DFT results

| formula | space group | method | remark | result |
|---|---|---|---|---|
| HfTiCl6 | P-31c | r²SCAN+U+rVV10 | - | volume 25 Å³/atom |
| BiMn₂O₈Pt | Cmmm, no. 65 | DFT-HSE06 | - | calculated gap of one spin 1.64 eV |
| Ca₂Ge₃Ir₄Mg | P4̄m2, no. 115 | DFT-r2SCAN | metallic, and in good metals electrons carry most of the heat | bulk over shear modulus 2.83; longitudinal sound speed 4.50 km/s; transverse sound speed 2.21 km/s; mean sound speed 2.48 km/s; Debye temperature 281 K; minimum lattice thermal conductivity 0.72 W/(m K) |
| AcCmV₂O₈ | I4̄m2, no. 119 | DFT-r2SCAN | - | mean Bader charge (Ac) 2.37 e; mean Bader charge (Cm) 2.25 e; mean Bader charge (V) 2.26 e; mean Bader charge (O) -1.14 e |
| NiPdV | C2/m, no. 12 | DFT-r2SCAN | - | nearest neighbours (V–Ni) 2.47 Å; nearest neighbours (Ni–Pd) 2.59 Å |
| Li2Ba2PuO6 | R-3m | r²SCAN shifted to the HSE06 gap | - | refractive index at 589 nm (across c) 2.01; refractive index at 589 nm (along c) 2.05 |
| La₃Ni₂Si₃ | Cmcm, no. 63 | DFT-r2SCAN | - | electrons per atom (filled shells, Si 3p) 2.9; band centre from the Fermi level (filled shells, Si 3p) -2.49 eV |
| CoF₆MgPb | P3̄1c, no. 163 | r²SCAN+U | - | Curie Weiss temperature -0.65 K |
| full-Heusler HfInRh₂ | - | r²SCAN with spin–orbit coupling | - | orbital moments (spins along a, Rh) 0.010 μB |
| C16H24N2NiO14S2 | P-1 | r²SCAN+rVV10 | - | field gradient Vzz (N) -2.55 ×10²¹ V/m²; field gradient's asymmetry (N) 0.47; quadrupole coupling size (N) 1.26 MHz; highest NQR line (N) 1.09 MHz; field gradient Vzz (Ni) 2.40 ×10²¹ V/m²; field gradient's asymmetry (Ni) 0.48 |
| F₆ScV | Fm3̄m, no. 225 | r²SCAN+U | - | formation energy -3.7 eV/atom |
| Y3Ir2PdAl3 | P-62m | DFT-r2SCAN | - | plasma frequency 3.94 eV; rms Fermi velocity 4.74 ×10⁵ m/s; resistivity times mean free path 16.1 ×10⁻¹⁶ Ω m²; lowest plasma frequency 2.77 eV; highest plasma frequency 5.59 eV; resistivity times mean free path along best axis 7.89 ×10⁻¹⁶ Ω m² |
| Lu2PoS2 | Immm | r²SCAN+rVV10 shifted to the HSE06 gap | - | refractive index at long wavelengths 2.66; electronic permittivity 7.08; refractive index at 589 nm 3.01; birefringence at long wavelengths 0.378; birefringence at 589 nm 0.650; onset of direct absorption at 1 per μm 2.40 eV |
| MnRh4Ir | Cmmm | DFT-r2SCAN | - | states at Fermi level with spin-orbit coupling 0.95 per eV per atom; cohesive energy with spin-orbit coupling 5.27 eV/atom |
| CsCa(NO2)3 | R3 | DFT-r2SCAN | - | energy above hull 108 meV/atom; cohesive energy 4.21 eV/atom; density 3.06 g/cm³ |
| Rb2U3HfO12 | R-3m | DFT-HSE06 | - | calculated least direct gap 3.74 eV; calculated band gap with spin-orbit coupling 3.19 eV; calculated least direct gap with spin-orbit coupling 3.24 eV |